- Ru (0001), bare, H2 adsorbed on a full inhibitor layer of butylphosphonic acid (bound by BuPO3H2 → PC4H10O3* + ½ H2; 5.7 per nm²), at a gas pressure of 10 Pa, in a 1.57 nm² simulation cell: transition-state theory on r2SCAN+rVV10 (remark: this method missed its lab check on layers' densities and losses; includes a rearrangement of the surface) log10 of the equilibrium fractional coverage by the intact molecule, ignoring reactions (250 °C) -9.3
- Si28B24N54C8H10 model of amorphous SiBCN with 8 at.% hydrogen, reaction B-C + H2 → B-H + H-C of one molecule with one B-C bond, at one 1.64 Å bond picked for a low transition state, with the attacked B bonded to 1 N and 2 C, and the leaving C to 2 B and 2 Si at angles of 91°, 117° and 121° to the bond, with the molecule beside it, before it reacts: r2SCAN+rVV10 (remark: the glass is a bond-switching model) distance from the attacked B to the leaving C 1.64 Å, distance from the attacked B to the molecule's attacking H 5.02 Å, distance from the molecule's attacking H to the transferred H 0.75 Å, distance from the leaving C to the transferred H 5.34 Å
- Zr2Ni2In (P4/mbm, #127), cell and coordinates from the r²SCAN meta-GGA: r2SCAN + Boltzmann transport with a constant mean free path (remark: this method missed its lab check; so anisotropic that a polycrystal's value can lie far from the mean) apparent carrier density from the size of the mean Hall coefficient at 295 K 1.69 ×10²² cm⁻³, Hall mobility at 295 K per nm of mean free path 2.38 cm²/(V s)
- pair of neutral Zn and Ta atoms in vacuum, lowest-lying state found, measured from the free-atom dissociation limit: scalar-relativistic LDA (remark: not checked against measurements; lacks spin-orbit coupling, which matters here) interaction energy (1.6 Å apart) 10.48 eV, interaction energy (1.8 Å apart) 4.065 eV, interaction energy (2 Å apart) 1.135 eV, interaction energy (2.2 Å apart) -0.183 eV, interaction energy (2.4 Å apart) -0.723 eV, interaction energy (2.6 Å apart) -0.851 eV
- diamond cubic silicon (Fd-3m, #227), Ga_i defect, in the most stable geometry along its diffusion pathway: HSE06 hybrid DFT (remark: the same calculation in r2SCAN missed its lab check) relaxation volume (charge +1, Fermi level at the valence band top) 14.9 Å³, relaxation volume (charge +1, Fermi level at the conduction band bottom) 12.1 Å³
- hydroxylated m-HfO2(-111) with 2.3 terminal and 2.3 bridging OH groups per nm², band of the C-C stretch of CH bonded to two C (mixed with the bend of CH bonded to two C; skeletal bend at CH bonded to two C; the 3rd highest in wavenumber of 3 such; one mode per cell) at the reacting site after the step OH* + aniline → NHPh* + H2O, lateral cell size 1.3 nm²: r2SCAN+rVV10 (remark: such values missed their lab check in r2SCAN+rVV10; the product may have lower forms) harmonic wavenumber 1048 cm-1
- tetragonal P42/nmc ZrO2 with Be substituting 3.12% of the cation sites and charge-compensating vacancies on 1.56% of the O sites, polar-phase (111) in-plane lattice, ε∥ = +2%, this phase in its lowest-energy epitaxial orientation, single quasirandom Zr31BeO63 supercell: DFT (PBEsol) (remark: not checked against measurements; the tetragonal cell is distorted, and is tetragonal only on average) mean optical permittivity 5.40
- gas-phase dissociation Mo(NtBu)Br2⁺ → MoBr2 + NtBu⁺ (rearranged): ωB97M-V//ωB97X-D3(BJ) (remark: not checked against measurements) dissociation energy at 0 K 2.90 eV
- a Si dangling bond (backed by three Si) near the interface of HfO2/SiO2 on Si(001), 0.6 Å into the Si from interface 4, the lower (001) face of Si against SiO2, total charge 0, reaction: Si• + H2O → Si-OH + H: HSE06 hybrid DFT (remark: one path at one site in one model; the released atom ends up bonded, not free; not checked against measurements) energy of the initial state relative to the neutral dangling bond alone and H2O in the gas 0.14 eV, energy of the transition state relative to the neutral dangling bond alone and H2O in the gas 1.35 eV, energy of the final state relative to the neutral dangling bond alone and H2O in the gas 0.47 eV
- amorphous phase of In-Ga-Zn-O with 4:1:1 cation stoichiometry, O atom (bonded to 2 In, 1 Ga and 1 Zn; 3.08 Å from the defect) at an O vacancy holding one H (charge -1; as H on metal; the missing O was bonded to 4 In; nearest metals Ga at 1.7 Å, In at 1.7 Å, In at 1.8 Å, In at 3.2 Å and Zn at 3.6 Å): r2SCAN meta-GGA (remark: such values missed their lab check; a learned potential made the glass; it may ionize in a larger cell; metals trap two of the electrons, and in HSE06 such forms are almost never as stable as charge +1; the sign means little, as η is near 1) quadrupole coupling C_Q of ¹⁷O 1.26 MHz, field-gradient asymmetry η 0.99
- hydrogenated amorphous silicon nitride (SiN:H) with 20% H (modelled as Si44N62H26), reaction Si-N + H2O → Si-OH + H-N of one molecule with one Si-N bond, at one 1.74 Å bond picked for a low transition state, with the attacked Si bonded to 4 N, and the leaving N to 1 H and 2 Si at angles of 115° and 124° to the bond, with the molecule beside it, before it reacts: r2SCAN+rVV10 (remark: the glass is a bond-switching model) distance from the attacked Si to the leaving N 1.80 Å, distance from the attacked Si to the molecule's O 1.88 Å, distance from the molecule's O to the transferred H 0.98 Å, distance from the leaving N to the transferred H 2.07 Å
- initially bare Ag(100), after adsorbing 18.1 Br per nm², 1.33 nm² cell: r2SCAN+rVV10 (remark: a rebuilt layer, which a real surface needn't reach) mean Bader charge before the modification (surface Ag bonded to 2 Br of the added atoms) 0.02 e, mean Bader charge after the modification (surface Ag bonded to 2 Br of the added atoms) 0.19 e, mean length of the intact back bonds to Ag before the modification (surface Ag bonded to 2 Br of the added atoms) 2.884 Å, mean length of the intact back bonds to Ag after the modification (surface Ag bonded to 2 Br of the added atoms) 2.883 Å